DFT results

[ωB97X-D3(BJ)] gaseous GaH(OH), name: hydrido(hydroxo)gallium: Hirshfeld charge on Ga = 0.35 e, Hirshfeld charge on the terminal H atom bonded to the central Ga = -0.10 e, q_Hirshfeld(OH) = -0.25 e, net Hirshfeld spin population at the Ga site = 0.73, integrated spin density on the monoatomic H ligand of the central Ga (Hirshfeld partitioning) = 0.16, Hirshfeld spin on the coordinated OH group = 0.11
[r2SCAN+rVV10 on rescaled rev-vdW-DF2 geometries] phosphorus replacing one aluminum atom in the outermost layer of the (110) surface of RhAl terminated by aluminum and rhodium (remark: the same calculation in rev-vdW-DF2 missed its lab check on pure metals): substitutional impurity formation energy (μ_P set by gaseous PH3 minus 3/2 H2, μ_Al by bulk solid Al) = 0.48 eV, E_segr from a like site at 4.3 Å depth to this site (negative if exothermic) = -1.67 eV
[DFT (r2SCAN)] zinc-blende GeSi (F-43m), Nb on Si's site (remark: the spin is unsure): number of unpaired electrons per defect of charge +1 = 0.0, number of unpaired electrons per defect of charge 0 = 1, number of unpaired electrons per defect of charge -1 = 2, local magnetic moment on the Nb atom in charge state 0, within its PAW sphere = 0.76 Bohr magnetons, local magnetic moment on the Nb atom in charge state -1, within its PAW sphere = 1.26 Bohr magnetons
[HSE06+rVV10 on r2SCAN+rVV10 geometries] one Mn atom adsorbed on free-standing monolayer h-BN perforated by a six-atom (one-ring) hole, adsorption geometry, 66-atom sheet under periodic boundary conditions: highest occupied level relative to vacuum on the atom side = -5.80 eV, absolute LUMO level on the vacuum scale, atom side = -3.33 eV
[PBEsol on r2SCAN geometries] TiAlN2 (I41/amd), Pt on N's site, an ordered alloy (remark: not checked against measurements): solution energy of Pt relative to bulk Pt and N2 = 8.19 eV
[r2SCAN+rVV10] bare molybdenum(110), reaction Mo(CO)6 → Mo(CO)5* + CO* at a full inhibitor layer of isopropanol (bound by iPrOH → C3H7O* + ½ H2; 3.9 per nm²), less one molecule per cell,, 1.54 nm² surface unit cell (remark: not checked against measurements; from a constrained structure, not a true saddle; the inhibitors move aside, over an unknown barrier): ΔE‡ relative to the separated reactants = -4.84 eV, shift of the transition-state energy by the inhibitor, inhibited less uninhibited surface, each at its best site = 0.47 eV
[hybrid DFT (HSE06)] monoclinic Ga2O3, diffusion of interstitial Na, path: the lowest for long-range travel along one line, charge +1 (remark: not checked against measurements): lowest principal value of the elastic dipole difference, saddle point minus orientation-averaged ground state (positive = expansive) = -5.2 eV, middle eigenvalue of ΔP = P_saddle − ⟨P_ground state⟩, with ⟨ ⟩ the average over orientations (positive for lattice expansion) = 1.1 eV, max. principal value of the migration dipole tensor, transition state minus orientational average of the ground state (> 0 for expansion) = 6.9 eV
[RPBE//r2SCAN+rVV10] clean NiO(100), reaction Ni* + HCOOH(g) → Ni(HCOO)* + H* (on O) at a top Ni atom (originally bonded to 5 O), surface unit cell of 1.38 nm² (remark: not checked against measurements): reaction energy of ligand uptake = -0.56 eV
[r2SCAN+rVV10] parallel-aligned WSe2 bilayer with the top layer shifted halfway from AbA BcB to AbA CaC stacking, stacking order: bottom → top, anions: uppercase, applied field: D/ε0 out of plane, positive direction: up, geometry: fixed (remark: not checked against measurements): relative energy with respect to AbA BcB stacking at a field of 2 V/nm = 13.84 meV per unit cell
[r2SCAN+rVV10] F-terminated m-HfO2(-111) (18.3 F nm⁻²), ligand transfer F* + SiCl4 → Cl* + SiFCl3, which hands Cl to a top Hf atom (originally bonded to 5 F and 3 O; already with 2 Cl in place of as many F; already 2.8 Å from its original site), surface unit cell of 1.31 nm² (remark: other bonds change too; the starting surface has a lower form; the surface is metastable, as it has a lower form): bond length of the newly formed Cl–Hf bond in the product state = 2.34 Å
[optB88-vdW//rev-vdW-DF2] reaction Ni(acac)2* + H* → Ni(acac)* + Hacac* on Al/Ni-terminated NiAl(110), Hacac: acetylacetone (enol), acac: acetylacetonate (remark: the same calculation in rev-vdW-DF2 missed its lab check; only an estimate, as no saddle converged): activation energy relative to the separately adsorbed reactants = 0.83 eV
[scalar-relativistic ωB97M-V] single gas-phase pair of neutral La and Bi atoms, pair energy minus the sum of the isolated-atom energies, lowest state found (remark: not checked against measurements): interaction energy ΔE_int at 0.9 Å = 616.3 eV, interaction energy ΔE_int at 1 Å = 395.8 eV, interaction energy ΔE_int at 1.1 Å = 260.5 eV